formula, symmetry, case, theory, remark, result
AuInTe2, Pccm, "sheet, 2 layers", HISS, -, ionization potential (IP) 6.19 eV
Ti2Co3Ge, P63/mmc, -, r²SCAN, -, enthalpy of formation -0.37 eV atom⁻¹
Fe3Co3Ni4, P3m1, "Cu substituting for Ni (CuNi) (next to 3 Fe and 9 Ni), 25% Cu", rVV10, -, "near-Fermi-level density of states (DOS, window half-width ≈ 0.4 eV) 1.127 states/eV per atom; spin polarisation of the electronic states near the Fermi level -33.20 %; total spin magnetic moment of the cell 13.32 μ_B; highest spin moment of any atom 2.180 μ_B"
(110)-oriented TiSnS4 surface, Imma, 7.5 Å film, revTPSS, -, ionization potential (IP) 6.21 eV
(001)-oriented CoAl12 surface, Im-3, 7.4 Å film, GGA-PBEsol, -, surface energy γ 1.13 J/m²
Ti2Al3, -, "(100)-oriented film, about 8 Å thick ({110} on the underlying cubic axes), with Ge for the outermost Al", HSE, -, work function φ 3.89 eV
Pt2NiCuAl6, P3m1, "Ge substituting for Al (GeAl) (next to 3 Cu and 3 Pt), 1 in 24", PET-OMat-S (machine-learned potential), -, energy of substitution 1.35 eV
Y2Sc3InN6, C2, "neutral Sc vacancy (site 2 of 3), 36-atom cell", r2SCAN+D3(BJ)-ATM, "doubtful: the moment doesn't fit the electron count, so bands are partly filled on this k-mesh", total spin magnetic moment of the cell 2.615 μ_B; highest spin moment of any atom 0.395 μ_B
Pd13Te3, Fd-3m, "In substituting for Pd (InPd) (next to 10 Pd and 4 Te), 1 in 26", LDA, -, "near-Fermi-level density of states (DOS, window half-width ≈ 0.4 eV) 0.571 states/eV per atom"
Zr7C2N5, P-1, "neutral Zr monovacancy (VZr) (next to 6 N), 28-atom cell, from the pure elements", r2SCAN+D3(BJ)-ATM, doubtful: it includes the strain energy of another functional's geometry, defect formation energy 3.40 eV
Na2YInI6, R3, "neutral Na monovacancy (VNa) (site 2 of 2), 30-atom cell", GGA-PBEsol, "doubtful: the moment doesn't fit the electron count, so bands are partly filled on this k-mesh", total spin magnetic moment of the cell 0.556 μ_B; highest spin moment of any atom 0.163 μ_B
(110)-oriented RuFeIr4 surface, Pmmm, 4.4 Å film, GGA-PBEsol, -, work function φ 5.38 eV
Nb2Cu, P4/nmm, "(001) surface, 9.0 Å film", r2SCAN+SOC, doubtful: it includes the strain energy of another functional's geometry, surface energy γ 3.00 J/m²
(100)-oriented La4InTe3 surface, I4/mmm, 6.4 Å film, HSE12, doubtful: it includes the strain energy of another functional's geometry, surface energy γ 0.51 J/m²
Mg2STe, R3m, "neutral Cu at an interstitial site (Cu(i)), 64-atom cell, from the pure elements", MACE-MPA-0 (machine-learned potential), -, defect formation energy 1.10 eV
CaTlTeI, R3m, "two-dimensional crystal, 1 layer", MACE-MPA-0 (machine-learned potential), doubtful: it includes the strain energy of another functional's geometry, enthalpy of formation -1.19 eV atom⁻¹